Calculated properties

PBEsol predicts that Nb5V2C3N4 in Imm2 (-2.4% biaxial strain in the (001) plane) has a lattice constant a of 2.996 Å, a lattice constant b of 4.224 Å, a lattice constant c of 21.95 Å, a density of 7.871 g/cm³, a mean distance to the nearest neighbour of 2.100 Å and a shortest distance from C to its first shell of neighbours of 2.094 Å.
PBE gives Al2YLuO6 in Pm a mean distance from the Al site to its 7 nearest neighbours of 2.343 Å.
PET-OMAD-S (machine-learned potential) predicts that Zr3N4 in I-43d has a volume of 15 Å³ per atom.
PBEsol predicts that Al8AsPSb6 in Amm2 (shear strain of +3.6% between the [001] and [100] directions) has an energy relative to the unstrained cell of 4.379 meV/atom and a shear stress of 1.433 GPa.
PBE predicts that Mg2AsBr in R3m (under 6 GPa) has a lattice constant a of 4.285 Å, a lattice constant c of 18.74 Å, a density of 3.401 g/cm³, a mean distance to the nearest neighbour of 2.502 Å, a shortest distance from Mg to its first shell of neighbours of 2.434 Å and a longest distance from Mg to its first shell of neighbours of 2.474 Å.
rVV10 gives Sr2SnGeF8 in P4mm (using the Ba2SnGeF8 cell parameters) a mean electron effective mass of 0.80 electron masses.
HSE03 predicts that a sheet of InSbSeTe2 (remark: doubtful) has an electron affinity of 4.2 eV.
HSE06@PBE gives lithium hexafluorophosphate in R-3 (under biaxial strain of +1% in the (0001) plane) a calculated band gap of 10.0 eV.